Simulation summary

## Sc2PdAuAg2 [Amm2]
BLYP results
N(E) within ~0.4 eV of E_F: 0.474 states/eV per atom

## monoclinic La₄GePTe₂ [P2/m, #10]
AM05 results
N(E) within ~0.4 eV of E_F: 0.340 states/eV per atom

## orthorhombic Cu₃Au₃Ti₂ZrHf₃ [Cmm2, #35], uniaxial strain ∥ [001]: +1.2%
HISS results
N(E) within ~0.4 eV of E_F: 0.407 states/eV per atom
E_strain: 1.104 meV/atom
σ (uniaxial, tension positive): 1.582 GPa

## orthorhombic ordered Ta₀.₅Nb₁.₅Au₃ [Amm2, #38]
r2SCAN+SOC results
N(E) within ~0.4 eV of E_F: 0.665 states/eV per atom

## hexagonal AlMo₂TaB₈ [P6/mmm, #191]
HSE06 results
N(E) within ~0.4 eV of E_F: 0.251 states/eV per atom

## tetragonal WGe₂ [I4/mmm, #139]
r2SCAN results
N(E) within ~0.4 eV of E_F: 0.223 states/eV per atom

## Cr2MoIr6Zn3 [Cmmm]
HSE06 results
N(E) within ~0.4 eV of E_F: 0.394 states/eV per atom
ω_max(Γ) of the simulation cell: 306.3 cm-1
energy relative to the composition-weighted average of MoIr₂Zn and CrIr₂Zn in their P4/mmm forms: -2.312 meV/atom

## AlB2-type MnB2 [P6/mmm], -0.75% uniaxial strain along [1-100]
PBEsol results
N(E) within ~0.4 eV of E_F: 0.273 states/eV per atom
ω_max(Γ) of the simulation cell: 919.7 cm-1
largest atomic spin magnetic moment: 2.120 μB
E_strain: 0.751 meV/atom
σ (uniaxial, tension positive): -4.109 GPa
expt.: unstrained MnB2 (P6/mmm): ordered moment 2.6 μB (for Mn, 77 K)

## Zr8AgAuIn2 [C2/m]
PBEsol results
N(E) within ~0.4 eV of E_F: 0.901 states/eV per atom
VRH shear modulus G: 35.68 GPa
Hill Young's modulus E_H: 96.13 GPa
ω_max(Γ) of the simulation cell: 217.9 cm-1
energy relative to the composition-weighted average of Zr₄AgIn and Zr₄AuIn in their Cmmm forms: 0.293 meV/atom
isotropic Poisson ratio (VRH): 0.347

## Co4Ni4AsP3 [I4mm], at 10 GPa
r2SCAN-L results
N(E) within ~0.4 eV of E_F: 0.361 states/eV per atom

## tetragonal AuAg₂Y₂Sr [I4mm, #107]
PBEsol results
N(E) within ~0.4 eV of E_F: 0.689 states/eV per atom
VRH shear modulus G: 27.98 GPa
Hill Young's modulus E_H: 73.04 GPa
elastic modulus C11: 106.7 GPa
elastic modulus C12: 35.95 GPa
elastic modulus C13: 44.56 GPa

## tetragonal PdNiCo₄Y₆ [I4/mmm, #139], uniaxial strain ∥ [100]: +2.4%
HSE06 results
N(E) within ~0.4 eV of E_F: 0.470 states/eV per atom
electron spin polarization in an energy window around E_F: 13.05 %
largest atomic spin magnetic moment: 1.621 μB
E_strain: 4.596 meV/atom
σ (uniaxial, tension positive): 2.672 GPa

## orthorhombic Al₉Nb₂Mo [Fmmm, #69]
r2SCAN+SOC results
N(E) within ~0.4 eV of E_F: 0.306 states/eV per atom

## Ta2IrAl3 [P63/mmc]
r2SCAN results
N(E) within ~0.4 eV of E_F: 0.486 states/eV per atom

## Ca3LaFe4C4 [I4mm]
optB88-vdW results
N(E) within ~0.4 eV of E_F: 0.768 states/eV per atom

## orthorhombic Ga₄N₂AsSb [Pmm2, #25]
SCAN results
N(E) within ~0.4 eV of E_F: 0.175 states/eV per atom

## rhombohedral Sn₃NiCu₅Sb₃ [R3, #146]
TPSS results
N(E) within ~0.4 eV of E_F: 0.399 states/eV per atom

## orthorhombic CoTaZrSi₂ [F222, #22]
LDA results
N(E) within ~0.4 eV of E_F: 0.896 states/eV per atom
electron spin polarization in an energy window around E_F: -0.36 %
largest atomic spin magnetic moment: 0.876 μB

## SrYAu2Zn2 [C2/m]
HSE06 results
N(E) within ~0.4 eV of E_F: 0.552 states/eV per atom

## orthorhombic CuPt₂La [Cmmm, #65]
PBEsol results
N(E) within ~0.4 eV of E_F: 0.241 states/eV per atom
ω_max(Γ) of the simulation cell: 177.0 cm-1

## Sn3PbGe8 [Cm]
r2SCAN results
N(E) within ~0.4 eV of E_F: 0.103 states/eV per atom
VRH shear modulus G: 34.98 GPa
Hill Young's modulus E_H: 86.62 GPa
ω_max(Γ) of the simulation cell: 274.1 cm-1
energy relative to the composition-weighted average of SnGe₂ and PbGe₂ in their Imma forms: 7.742 meV/atom
isotropic Poisson ratio (VRH): 0.238

## monoclinic TaZr₂N₃ [C2/m, #12]
HSE06 results
N(E) within ~0.4 eV of E_F: 0.304 states/eV per atom
ω_max(Γ) of the simulation cell: 575.0 cm-1

## Zr2TiCo6Ge3 [Immm]
r2SCAN results
N(E) within ~0.4 eV of E_F: 0.217 states/eV per atom
electron spin polarization in an energy window around E_F: 83.78 %
ω_max(Γ) of the simulation cell: 277.5 cm-1
largest atomic spin magnetic moment: 1.206 μB
energy relative to the composition-weighted average of TiCo₂Ge and ZrCo₂Ge in their Fm-3m forms: 7.692 meV/atom

## monoclinic RuMoV₂N₂ [C2, #5]
TPSS results
N(E) within ~0.4 eV of E_F: 0.650 states/eV per atom